Within r2SCAN+SOC, Ti2RuAu(110) [P4/mmm] (8.6 Å thick film) is found to have a work function of 4.36 eV.

The (001) surface of HfNbSn [I4/mmm] (22.7 Å film) was studied in BEEF-vdW (remark: doubtful: it includes the strain energy of another functional's geometry), where its surface energy equals 1.20 J/m2.

Within HISS, the (001) surface of Rb3Mn2Br7 [I4/mmm] (13.6 Å film) (remark: not the ground state) is found to have an electron affinity of 2.15 eV.

Within DFT (r2SCAN), BaCaTi2O6 [P4mm] is found to have a lattice constant a of 3.924 Å, a lattice constant c of 7.915 Å, a density of 5.030 g/cm³, a mean distance to the nearest neighbour of 2.073 Å and a mean distance from Ca to its 12 nearest neighbours of 2.734 Å.

Within DFT (r2SCAN), S substituting for N in Ti4WC4N [R-3m] (1 in 4) is found to have a density of states within about 0.4 eV of the Fermi level of 0.340 states/eV per atom.

SrAg2GaSi(100) [I4mm] (8.9 Å thick film) was studied in SOGGA, where its density of states within about 0.2 eV of the Fermi level equals 0.364 states/eV per atom.

The (001) surface of Y2FeC2 [C2/m] (11.3 Å film) was studied in DFT (r2SCAN), where its net moment equals 0.16 μB/atom.

Within DFT (PBEsol), Hf2Pt2AlSb(110) [I-42d] (8.8 Å thick film) is found to have a work function of 4.14 eV.

Zr2PtGe(100) [P21/m] (10.2 Å thick film) was studied in DFT (LDA), where its theoretical band gap equals 0.00 eV.

Within DFT (PBEsol), Ti substituting for Y in YFeAl4 [Pmma] (1 out of 4) is found to have a density of states within about 0.4 eV of the Fermi level of 0.486 states/eV per atom.

SrGe2P2 [R-3m] was studied in optB88-vdW, where its density of states within about 0.4 eV of the Fermi level equals 0.090 states/eV per atom.

Within DFT (r2SCAN), Bi substituting for Mn in MnO (manganese monoxide) [R-3m] (1-in-14 doping, with -3.6% equibiaxial strain parallel to (0001)) (remark: doubtful: it includes the strain energy of another functional's geometry) is found to have a substitution energy of 5.64 eV.

BiBr3 (bismuth tribromide) [R-3] was studied in PET-OMAD-S+D3(BJ) (machine-learned potential), where its elastic constant C44 equals 7.90 GPa and its Poisson's ratio (Hill average) equals 0.282.

Within hybrid DFT (HSE06), Cd substituting for Ca in CaF2 [Fm-3m] (1 in 16) is found to have a substitution energy of 5.28 eV.

Cs2NbSeCl5(100) [I4mm] (10.9 Å thick film) was studied in hybrid DFT (HSE06), where its theoretical band gap equals 2.73 eV.

Within r2SCAN+rVV10, rock-salt PbSe [Fm-3m] is found to have a lattice constant a of 6.148 Å. As measured, it has a = 6.147 Å (300 K).

Within TM, Ta substituting for Nb in Nb2In [I4/mmm] (1 out of 18) (remark: doubtful: it includes the strain energy of another functional's geometry) is found to have a substitution energy of 0.16 eV.

BaPdAgZn(11-20) [R3m] (11.2 Å thick film) was studied in MACE-MPA-0 (machine-learned potential), where its surface energy equals 0.60 J/m2.

Within hybrid DFT (HSE06), MgRuNiGa [F-43m] is found to have a density of states within about 0.2 eV of the Fermi level of 0.294 states/eV per atom and a mean Fermi velocity of 7.613 10⁵ m/s.

Within optB88-vdW, a neutral native C interstitial in Hf6CN2 [P-31m] (periodic cell with 27 atoms) is found to have a density of states within about 0.4 eV of the Fermi level of 0.565 states/eV per atom.

A neutral missing Se atom in WSeTe [Pmmn] (supercell size: 24 atoms, reference: pure elements) was studied in r2SCAN+rVV10, where its defect formation energy equals 3.36 eV.

A (001) surface slab of Sr2Sn (about 10 Å thick, with calcium in place of the outermost strontium) was studied in HISS, where its theoretical smallest direct gap equals 0.636 eV.

Within hybrid DFT (HSE06), a neutral K-on-Sr antisite in KSrBrI2 [Cmcm] (30-atom cell) is found to have a theoretical widest gap near the Fermi level of 4.362 eV, a net spin moment of the cell of 1 μB and a largest spin moment on one atom of 0.168 μB.

Ca4Mg(110) [P-421c] (14.9 Å thick film) was studied in DFT (r2SCAN), where its density of states within about 0.2 eV of the Fermi level equals 1.169 states/eV per atom.